Calculated properties

We ran r2SCAN with HSE06 band edges on S on O's site in monoclinic HfO2 in P21/c (on the 4e site with 3 Hf + 1 O neighbours at a mean 2.19 Å, in the growth that favours it most, with chemical potentials relative to the elements of 0 eV for S and -2.99 eV for O) (remark: an unsure finite-size correction; not checked against measurements) and found that its E_form at the VBM (q = +6) is -6.08 eV, its E_form at the VBM (q = +5) is -4.83 eV and its E_form at the VBM (q = +4) is -4.42 eV. When a Gd atom occupying a Zr lattice site (Gd_Zr) in hafnium zirconate (HfZrO4) in P-1, No. 2 (chemically ordered alloy, growth conditions giving the lowest formation energy, Δμ(Gd) = -7.92 eV, Δμ(Zr) = -9.04 eV with respect to elemental Gd and Zr) is calculated with r2SCAN with HSE06 band edges + a polaron self-interaction correction (remark: the guest's 4f shell is frozen; not checked against measurements), the E_form at the VBM (q = 0) is 2.07 eV.